First-principles data

We ran PET-OMat-S+D3(BJ) (machine-learned potential) on magnesium thioaluminate (MgAl2S4) in No. 121 and found that its elastic constant C44 is 17.83 GPa and its Poisson's ratio (Hill average) is 0.355.

We ran PET-OMAD-S (machine-learned potential) on ZnAg4Sc5 in No. 123 and found that its elastic constant C44 is 52.30 GPa, its Poisson's ratio (Hill average) is 0.323, its longitudinal speed of sound in a polycrystal is 4.510 km/s, its transverse speed of sound in a polycrystal is 2.308 km/s and its elastic Debye temperature is 288.3 K.

When Ni2PdPt in No. 166 is calculated with MACE-MPA-0 (machine-learned potential), the elastic constant C44 is 45.46 GPa, the Poisson's ratio (Hill average) is 0.355, the longitudinal speed of sound in a polycrystal is 4.729 km/s, the transverse speed of sound in a polycrystal is 2.243 km/s and the elastic Debye temperature is 315.4 K.

When Ti4N3 in No. 139 is calculated with PET-OMAD-S (machine-learned potential), the elastic constant C44 is 100.7 GPa and the Poisson's ratio (Hill average) is 0.263.

We ran MACE-MPA-0 (machine-learned potential) on ZrY2Sb3 in No. 139 and found that its elastic constant C44 is 25.12 GPa, its Poisson's ratio (Hill average) is 0.249, its longitudinal speed of sound in a polycrystal is 4.343 km/s, its transverse speed of sound in a polycrystal is 2.512 km/s and its elastic Debye temperature is 273.4 K.

When LaFI2 in P63/mmc is calculated with SevenNet-0+D3(BJ) (machine-learned potential), the elastic constant C44 is 5.02 GPa and the Poisson's ratio (Hill average) is 0.303.

When ordered InAs0.5Sb0.5 in No. 122 is calculated with GAM, the elastic constant C44 is 27.72 GPa, the Poisson's ratio (Hill average) is 0.240, the Vickers hardness (empirical estimate) is 3.261 GPa, the longitudinal speed of sound in a polycrystal is 3.515 km/s, the transverse speed of sound in a polycrystal is 2.055 km/s and the elastic Debye temperature is 208.2 K.

We ran PET-OMAD-S (machine-learned potential) on La2Pt6Zn in P-3m1 and found that its elastic constant C44 is 18.15 GPa, its Poisson's ratio (Hill average) is 0.384, its longitudinal speed of sound in a polycrystal is 3.620 km/s, its transverse speed of sound in a polycrystal is 1.570 km/s and its elastic Debye temperature is 199.2 K.

We ran EAM (force field) on FeMo2Ta3 in No. 123 and found that its elastic constant C44 is 87.08 GPa, its Poisson's ratio (Hill average) is 0.332, its longitudinal speed of sound in a polycrystal is 4.647 km/s, its transverse speed of sound in a polycrystal is 2.331 km/s and its elastic Debye temperature is 309.9 K.

We ran Stillinger-Weber (force field) on Hg5S2Se2Te in No. 119 and found that its elastic constant C44 is 23.22 GPa, its Poisson's ratio (Hill average) is 0.348, its longitudinal speed of sound in a polycrystal is 3.120 km/s, its transverse speed of sound in a polycrystal is 1.506 km/s and its elastic Debye temperature is 166.3 K.

We ran r2SCAN on Ra2SH2 in No. 139 and found that its elastic constant C44 is 9.40 GPa, its Poisson's ratio (Hill average) is 0.314, its longitudinal speed of sound in a polycrystal is 2.972 km/s, its transverse speed of sound in a polycrystal is 1.548 km/s and its elastic Debye temperature is 175.9 K.

When Mn2LaGeSi in No. 107 is calculated with r2SCAN (remark: doubtful), the elastic constant C44 is 74.39 GPa, the Poisson's ratio (Hill average) is 0.165, the longitudinal speed of sound in a polycrystal is 5.025 km/s, the transverse speed of sound in a polycrystal is 3.183 km/s and the elastic Debye temperature is 387.5 K.

When Sr2MnPt3Si4 in P-4m2 is calculated with HSE06 (remark: doubtful), the elastic constant C44 is 64.79 GPa and the Poisson's ratio (Hill average) is 0.312.

We ran MACE-MPA-0 (machine-learned potential) on ScLuY2O6 in No. 187 and found that its elastic constant C44 is 71.94 GPa, its Poisson's ratio (Hill average) is 0.307, its longitudinal speed of sound in a polycrystal is 6.393 km/s, its transverse speed of sound in a polycrystal is 3.372 km/s and its elastic Debye temperature is 461.9 K.

We ran PET-MAD-S 1.6 (machine-learned potential) on Sr2Au2Sb in P4/mbm and found that its elastic constant C44 is 21.66 GPa, its highest zone-centre vibration of the computed cell is 148.2 cm⁻¹, its Poisson's ratio (Hill average) is 0.348, its longitudinal speed of sound in a polycrystal is 2.853 km/s, its transverse speed of sound in a polycrystal is 1.376 km/s and its elastic Debye temperature is 152.1 K.

When PbZrCa2O6 in No. 146 is calculated with SevenNet-l3i5 (machine-learned potential), the elastic constant C44 is 54.34 GPa, the Poisson's ratio (Hill average) is 0.307, the longitudinal speed of sound in a polycrystal is 5.916 km/s, the transverse speed of sound in a polycrystal is 3.120 km/s and the elastic Debye temperature is 429.1 K.

When Pb4SSe2Te in No. 123 is calculated with SevenNet-0 (machine-learned potential), the elastic constant C44 is 9.87 GPa, the Poisson's ratio (Hill average) is 0.308, the longitudinal speed of sound in a polycrystal is 2.903 km/s, the transverse speed of sound in a polycrystal is 1.529 km/s and the elastic Debye temperature is 162.4 K.

We ran PET-OMat-S (machine-learned potential) on Ag8Ni in No. 139 and found that its elastic constant C44 is 38.95 GPa, its Poisson's ratio (Hill average) is 0.383, its longitudinal speed of sound in a polycrystal is 3.587 km/s, its transverse speed of sound in a polycrystal is 1.560 km/s and its elastic Debye temperature is 204.0 K.

When SnGeSiO6 in No. 149 is calculated with MACE-MPA-0 (machine-learned potential), the elastic constant C44 is 124.8 GPa, the Poisson's ratio (Hill average) is 0.254, the longitudinal speed of sound in a polycrystal is 8.040 km/s, the transverse speed of sound in a polycrystal is 4.617 km/s and the elastic Debye temperature is 709.9 K.

We ran MACE-MPA-0 (machine-learned potential) on Ga2NiRh3 in No. 164 and found that its elastic constant C44 is 55.06 GPa, its Poisson's ratio (Hill average) is 0.369, its longitudinal speed of sound in a polycrystal is 5.152 km/s, its transverse speed of sound in a polycrystal is 2.349 km/s and its elastic Debye temperature is 330.9 K.

We ran PET-OMat-S (machine-learned potential) on WPd4 in I4/m and found that its elastic constant C44 is 118.9 GPa, its Poisson's ratio (Hill average) is 0.327, its longitudinal speed of sound in a polycrystal is 4.795 km/s, its transverse speed of sound in a polycrystal is 2.432 km/s and its elastic Debye temperature is 328.0 K.

When Co2Sr3O4Cl2 in No. 139 is calculated with MACE-MPA-0 (machine-learned potential), the elastic constant C44 is 25.88 GPa, the Poisson's ratio (Hill average) is 0.253, the longitudinal speed of sound in a polycrystal is 4.594 km/s, the transverse speed of sound in a polycrystal is 2.642 km/s and the elastic Debye temperature is 341.0 K.

We ran PET-OMat-S (machine-learned potential) on Mo4Ta3 in No. 166 and found that its elastic constant C44 is 99.79 GPa, its Poisson's ratio (Hill average) is 0.334, its longitudinal speed of sound in a polycrystal is 5.106 km/s, its transverse speed of sound in a polycrystal is 2.548 km/s and its elastic Debye temperature is 332.9 K.

We ran MACE-MPA-0 (machine-learned potential) on Ag5MgSr in No. 119 and found that its elastic constant C44 is 16.25 GPa, its Poisson's ratio (Hill average) is 0.317, its longitudinal speed of sound in a polycrystal is 3.367 km/s, its transverse speed of sound in a polycrystal is 1.744 km/s and its elastic Debye temperature is 209.0 K.